Compound, Symmetry, System, Theory, Remark, Result
rhombohedral MgO₂Zn, R3̄m, uniaxially strained by -1.5% along [112̄0], r²SCAN, -, lowest Γ-point phonon frequency excluding acoustic modes (imaginary reported as negative) 110.5 cm⁻¹; ⟨ε_∞⟩ 3.749; long-wavelength index of refraction (isotropic average) 1.936
TaIrSi2, Pmn21, +3% biaxial strain in the (001) plane, GGA-PBEsol, -, "near-Fermi-level density of states (DOS, window half-width ≈ 0.2 eV) 0.454 states/eV per atom"
cubic C₄Ge₃Si, P4̄3m, -1.5% equibiaxial strain in (111), GGA-PBEsol, -, calculated energy gap 1.57 eV
SnSiO4, Cmmm, -, GGA-PBE, without LO-TO splitting, highest phonon wavenumber at q = 0 (without LO–TO splitting) 802 cm⁻¹